Calculated properties

Compound  Symmetry  System  Functional  Remark  Result
intermetallic Zr$_{10}$AgAu  C2/m  -  DFT (r2SCAN)  -  lowest ω$_{opt}$(Γ) (< 0 if imaginary) -27.18 cm^-1
intermetallic Ti$_{2}$Ta$_{3}$  C2/m  -  SevenNet-0 (machine-learned potential)  -  lowest ω$_{opt}$(Γ) (< 0 if imaginary) 54.46 cm^-1
W2CSe2  R-3m  -  r2SCAN+D3(BJ)  -  lowest ω$_{opt}$(Γ) (< 0 if imaginary) 107.5 cm^-1
YNiCu  P-6m2  -  DFT-PBEsol  -  lowest ω$_{opt}$(Γ) (< 0 if imaginary) 119.3 cm^-1
In$_{4}$P$_{3}$Bi  Amm2  -  DFT (r2SCAN)  -  lowest ω$_{opt}$(Γ) (< 0 if imaginary) 23.63 cm^-1
zircon VLuO$_{4}$  -  +2.4% uniaxial strain along [001]  DFT (r2SCAN)  -  lowest ω$_{opt}$(Γ) (< 0 if imaginary) 100.3 cm^-1; relative permittivity ε$_{r}$ (electronic contribution, averaged over directions) 4.149; n$_{∞}$ (orientational average) 2.037; double refraction (n$_{e}$ − n$_{o}$) 0.176
HgAu$_{2}$SiS$_{2}$Se$_{2}$  C2  -  DFT (r2SCAN)  -  lowest ω$_{opt}$(Γ) (< 0 if imaginary) 37.12 cm^-1
AgAlO2  Pna21  +1.2% shear strain between [001] and [010]  DFT-PBEsol  -  lowest ω$_{opt}$(Γ) (< 0 if imaginary) 46.20 cm^-1
europium manganese phosphide EuMn$_{2}$P$_{2}$  P$\bar{3}$m1  -  hybrid DFT (HSE06)  doubtful  lowest ω$_{opt}$(Γ) (< 0 if imaginary) 96.80 cm^-1
magnesium selenide MgSe  P4$_{2}$/mnm  at 3 GPa  DFT (r2SCAN)  -  lowest ω$_{opt}$(Γ) (< 0 if imaginary) 21.39 cm^-1
KSbSe$_{2}$  R$\bar{3}$m  -  DFT-PBEsol  -  lowest ω$_{opt}$(Γ) (< 0 if imaginary) 69.39 cm^-1; average lattice thermal conductivity at room temperature 1.531 W m⁻¹ K⁻¹; κ$_{ph}$(300 K) perpendicular to the c axis 1.709 W m⁻¹ K⁻¹; c-axis κ$_{lat}$ at room temperature 1.175 W m⁻¹ K⁻¹; isotropic average of the lattice thermal conductivity tensor at room temperature in the absence of isotopic disorder 1.537 W m⁻¹ K⁻¹
barium tin oxide Ba$_{2}$Sn$_{3}$O$_{8}$  C2/m  +1.5% biaxial strain in the (001) plane  SevenNet-l3i5 (machine-learned potential)  -  lowest ω$_{opt}$(Γ) (< 0 if imaginary) 91.09 cm^-1